Simulation summary

| crystal | case | functional | remark | effective phonon energy (charge 0, along the 0/-1 configuration coordinate) [meV] | relaxation energy (charge -1, from the geometry of charge 0) [eV] | Huang Rhys factor (charge -1, from the geometry of charge 0) | effective phonon energy (charge -1, along the 0/-1 configuration coordinate) [meV] | emission width at 0 K (electron capture at charge 0) [eV] |
|---|---|---|---|---|---|---|---|---|
| ferroelectric orthorhombic HfO2 | Y replacing Hf (YHf), spin magnetic moments of 1 and 0 μB in charge states 0 and -1, respectively | HSE | the same atoms are lower as another defect; such values missed their lab check | 25 | 1.38 | 41 | 29 | 0.58 |